Formula; Space group; Case; Theory; Remark; Result
a-Si3N4 slab terminated by NH2 (4.3 nm⁻²) and NH (4.3 nm⁻²); -; "reaction N-H* + MoO2Cl2 → N-MoO2Cl* + HCl at a full inhibitor layer of 2,2,6,6-tetramethyl-3,5-heptanedione (enol) (bound by Hthd + NH2* → C11H19O2* + NH3; 1.7 per nm²), 1.16 nm² supercell, gas pressure 10 Pa"; transition-state theory on optB88-vdW//r²SCAN+rVV10; "not checked against measurements; from a constrained structure, not a true saddle; its edge-sharing tetrahedra may be unusually reactive; one patch of a glass that a learned potential made; the slab has a lower form; with estimated vibrations"; "Arrhenius parameter E_a for the rate constant from the adsorbed state at 400 °C 1.72 eV; log10 of the first-order rate constant for reaction of the adsorbed species, in s⁻¹, at 400 °C -0.5; log10 of the reactive sticking probability at 400 °C -14.1"
amorphous In-Ga-Zn-O (In:Ga:Zn = 4:2:3); -; "O atom (bonded to 2 In, 1 Ga and 1 Zn; 3.96 Å from the defect) at an O vacancy holding two H (charge 0; as two H on metals; the missing O was bonded to 3 In; nearest metals In at 1.9 Å, In at 2.2 Å, In at 2.3 Å, Zn at 2.9 Å and Zn at 3.2 Å)"; HSE06 on r²SCAN geometries; "such values missed their lab check; a learned potential made the glass"; ¹⁷O quadrupolar coupling constant C_Q 2.51 MHz
one Cl atom replacing one O atom in a-InGaZnO4; -; O site originally coordinated by Ga (1.83 Å) and three In (2.11, 2.18 and 2.27 Å); DFT-HSE06; "a learned potential made the glass; not checked against measurements; one site in one model; a lower form of another sort isn't counted"; "O vacancy filling energy relative to ½Cl2 (q = 0 empty, q = +1 filled, E_F at the CBM, negative if exothermic) -0.72 eV; O vacancy filling energy relative to ½Cl2 (q = +2 empty, q = +1 filled, E_F at the CBM, negative if exothermic) -1.32 eV"
gas-phase bond fission of RhCl(CO)2 yielding Rh(CO)2 + Cl; -; -; B2GP-PLYP-D3(BJ)//ωB97X-D3(BJ); not checked against measurements; bond dissociation energy at 0 K 3.64 eV
Al; Fm-3m; Mn-H pair (Mn on Al's site and interstitial H), 108-site supercell, 1.70 Å apart, sharing 4 host neighbours, H beside 5 Al; RPBE on rescaled r²SCAN geometries; "not checked against measurements; takes r2SCAN's k-mesh correction, which is too large for this functional; the functionals find different magnetic states; may not be converged with the k-mesh"; binding energy of the complex (positive if association is favoured) 0.098 eV
amorphous Si28B6P4O75 (BPSG, 3 B : 2 P : 14 Si); -; reaction Si-O + H2 → Si-H + H-O of one molecule with one Si-O bond, local geometry of one site picked for a low-energy final state: 1.62 Å bond from the attacked Si (4 O ligands) to the leaving O (bound to 1 B and 1 Si, 121° apart); rev-vdW-DF2 on r²SCAN+rVV10 geometries; "barely checked against measurements; the glass is a bond-switching model; other bonds change too; probably about 0.2 eV too low, to judge by coupled cluster on molecules; includes a lasting rearrangement of the glass"; ΔE‡ (relative to the separated gas molecule and glass) 2.23 eV
Mo(N(CH3)2)4 adsorbed on Mo(110) precovered with 11.4 H per nm²; -; supercell area of 1.75 nm²; rev-vdW-DF2; "this method missed its lab check on clean surfaces; an adsorbed state may be short-lived"; coverage-induced change in adsorption energy from the clean surface (positive if weaker) 1.09 eV
polar orthorhombic (Pca21) ZrO2 with La on 12.5% of the cation sites and F on 6.25% of the anion sites; -; stress-free, one quasi-random Zr28La4O60F4 cell, single domain, axis 1 the long one and 3 along the polarization as counted from fluorite; DFT-HSE06; not checked against measurements; "piezoelectric tensor element e33 -1.31 C m⁻²; piezoelectric tensor element e31 -2.23 C m⁻²; piezoelectric tensor element e32 -1.48 C m⁻²; piezoelectric tensor element e15 -0.38 C m⁻²; piezoelectric tensor element e24 0.50 C m⁻²"